DFT results

1. Mg in Fm-3m, neutral interstitial Mg (Mg_i), 27-atom simulation cell: RPBE DOS within ~0.4 eV of EF 0.431 states/eV per atom
2. CsOs2O6 in I41/amd, neutral Cs vacancy, 36-atom cell: DFT (PBEsol) (remark: doubtful: the average over energy may be far from the value at the Fermi level itself, and can even change the other way) DOS within ~0.4 eV of EF 0.621 states/eV per atom